DFT results

1. vapor-phase conversion of TaF5 and Si2H6 into TaHF4 and SiH3SiH2F by exchange of ligands: ωB97X-D3(BJ) molar activation entropy from infinitely separated reactants along the singlet reaction path at 1 bar and 298 K -155.1 J/(mol K), ZPE correction to the singlet barrier height measured from the isolated reactants 6.6 kJ mol⁻¹
2. otherwise H-covered Si(001) with a (2×1) reconstruction, reaction AsH2C(CH3)3(g) → AsHC(CH3)3* + H* (dissociative adsorption) at the two atoms of one dimer (bare Ge and bare Ge), slab model with a 2.36 nm² lateral cell: transition-state theory on ωB97M-V//r2SCAN+rVV10 (remark: r2SCAN+rVV10 missed its lab check on barriers) log10(k/s⁻¹) from the adsorbed state at 400 °C 6.1, log10(k/s⁻¹) from the adsorbed state at 600 °C 7.6, log10(k/s⁻¹) from the adsorbed state at 800 °C 8.6, log10(k/s⁻¹) from the adsorbed state at 1000 °C 9.3
3. Nb4AlC3 MAX phase, r²SCAN geometry: r2SCAN+SOC + Boltzmann transport with a constant mean free path (remark: the same calculation in r2SCAN missed its lab check; so anisotropic that a polycrystal's value can lie far from the mean) apparent carrier conc. n_Hall at 295 K (from magnitude of avg. RH) 0.640 ×10²² cm⁻³, Hall mobility per nm of mean free path at 295 K 4.25 cm² V⁻¹ s⁻¹
4. hydroxylated monoclinic ZrO2(-111), with 4.5 bridging OH per nm², reaction O-[C6H11]* + Ru(EtCp)2 → O-Ru(EtCp)* + [C6H11]EtCp* (Ru(EtCp)2 = bis(ethylcyclopentadienyl)ruthenium) at a full inhibitor layer of 3-hexyne (bound by hexyne + H* → C6H11*; 3.0 per nm²), 1.33 nm² cell, gas at 10 Pa: transition-state theory on rev-vdW-DF2//r2SCAN+rVV10 (remark: not checked against measurements; from a constrained structure, not a true saddle; with estimated vibrations) log10 of the rate constant from the adsorbed state in s⁻¹ at 250 °C -64.7
5. aluminum nitride (P63mc, #186), silicon on the aluminum sublattice at a threading mixed dislocation with b = 1/3⟨11-23⟩, Burgers vector b = 1/3⟨11-23⟩, ξ ∥ [0001], glide plane (1-100), most stable core structure found, defect spacing of 10.0 Å along the dislocation line: DFT (r2SCAN) (remark: this method missed its lab check in Si; may not be converged with the cell's size) Eb to the dislocation (q = +1, Eb > 0 attractive) 0.64 eV
6. gas-phase reaction SiH3(OSiH3) → SiH2(OSiH3) + H: ωB97M(2)//PBE0-D3(BJ) ΔH_diss(298 K) of the bond 390.7 kJ mol⁻¹
7. the gas-phase dissociative electron attachment e⁻ + TeHMe → TeH⁻ + CH3: B2GP-PLYP-D3(BJ)//ωB97X-D3(BJ) (remark: not checked against measurements) thermodynamic threshold energy at 0 K 0.20 eV
8. Si(111), with one H on each top Si atom, etch step (*Si)SiI3 + HF(g) + H2O(g) → *SiH + H2O(g) + SiI3F(g) (HF breaking the last Si-Si back bond, with H2O as the proton's relay), 1.15 nm² cell: r2SCAN+rVV10 (remark: its k-points omit Γ, so the gap may be too wide) highest occupied level of the slab relative to the vacuum level before reaction -5.29 eV, lowest unoccupied level of the slab relative to the vacuum level before reaction -3.86 eV, vacuum-aligned highest occupied level of the product slab, free of gaseous products -5.05 eV, position of the slab's lowest empty electronic level after the step and loss of any gaseous product (vacuum level set to zero) -3.62 eV
9. amorphous SiO2 with one OH group to six Si (modelled as Si36O75H6), one Ar atom, at one cell's bottleneck, in a ring of 12 Si and 12 O atoms, centred 2.28 Å from the nearest atom of the undisturbed glass, closest contact Ar to O 2.77 Å: transition-state theory on r2SCAN+rVV10 (remark: not checked against measurements; the glass is a bond-switching model; uncertain by an order of magnitude or more; a real film may be far more permeable) log₁₀[P/(mol m⁻¹ s⁻¹ Pa⁻¹)] (that cell, dilute gas, 25 °C) -20.8, log₁₀[P/(mol m⁻¹ s⁻¹ Pa⁻¹)] (that cell, dilute gas, 200 °C) -18.3, log₁₀[P/(mol m⁻¹ s⁻¹ Pa⁻¹)] (that cell, dilute gas, 400 °C) -17.0
10. I adatom layer on the Al-terminated (001) face of the θ phase, CuAl2, slab area 1.46 × 10⁻¹⁴ cm² per cell: rev-vdW-DF2 (remark: the surface itself rearranges) electron work function at a surface coverage of 7.5 nm⁻² 4.92 eV, average QTAIM (Bader) charge per adsorbate at 7.5 nm⁻² -0.64 e, electron work function at a surface coverage of 8.2 nm⁻² 5.02 eV, average QTAIM (Bader) charge per adsorbate at 8.2 nm⁻² -0.63 e
11. HfO2:La (6.25 cat%) in the monoclinic P21/c phase with compensating V_O on 1.56% of sites, on a (111) polar-phase template at +2% epitaxial strain, in its own energetically favored orientation, one Hf30La2O63 quasirandom configuration: r2SCAN+rVV10 ρ 10.188 g cm⁻³, effective IR-active phonon frequency 325 cm⁻¹
12. Cu2O(100) with 5.6 bridging OH per nm² (a model of copper's native oxide), reaction O-H* + Ru(EtCp)(NC4H4) → O-Ru(EtCp)* + pyrrole (Ru(EtCp)(NC4H4) = (ethylcyclopentadienyl)(pyrrolyl)ruthenium), 1.43 nm² cell: optB88-vdW//r2SCAN+rVV10 (remark: r2SCAN+rVV10 missed its lab check on barriers; a higher saddle may lie on the way) activation energy from the adsorbed state 1.37 eV, TS energy relative to separated reactants 0.16 eV